Computed values

Task: estimate the transition-state theory on r²SCAN+rVV10 result for the reaction MoOCl3* + H2 → MoHOCl2* + HCl on model SiOCH (amorphous SiO2, methylated, Si-CH3: 2.8/nm², OH: 1.4/nm²) after the step MoOCl4 + O-H* → O-MoOCl3* + HCl (1.45 nm² surface unit cell, gas-phase pressure of 10 Pa) (remark: not checked against measurements; one patch of a glass that a learned potential made; the reference surface relaxed to a lower form; the slab may have a lower form).
Answer: base-10 logarithm of the per-site net rate in s⁻¹ at 150 °C, assuming no competing reactions -11.3, base-10 logarithm of the per-site net rate in s⁻¹ at 250 °C, assuming no competing reactions -8.7, base-10 logarithm of the per-site net rate in s⁻¹ at 350 °C, assuming no competing reactions -6.9 and base-10 logarithm of the per-site net rate in s⁻¹ at 450 °C, assuming no competing reactions -5.6